Simulation summary

crystal  method  remark  log10 of the forward rate constant in s⁻¹ (200 °C)  log10 of the forward rate constant in s⁻¹ (300 °C)  log10 of the forward rate constant in s⁻¹ (400 °C)  log10 of the backward rate constant in s⁻¹ (300 °C, per site at unit coverages)
reaction RuO(Cp)* → Ru(Cp)* + O* on Ru(0001)  harmonic transition-state theory on optB88-vdW//rev-vdW-DF2  the same calculation in rev-vdW-DF2 missed its lab check on barriers  11.3  11.6  11.8  5.3